zinc-blende GaP (F-43m), O on P's site next to Zn on Ga's site, charge -1, spin 1/2, about Cs symmetry, nucleus: P with 4 Ga at 2.36 to 2.37 Å, 6.0 Å from the atom with the most spin, mean of 2 alike
functional: r2SCAN on HSE06 geometries
remark: this charge is never the stable one; the isotropic part lacks core polarization
isotropic ³¹P hyperfine coupling constant: 74.0 MHz
axial hyperfine parameter b of phosphorus-31 (with A∥ = a + 2b): 5.32 MHz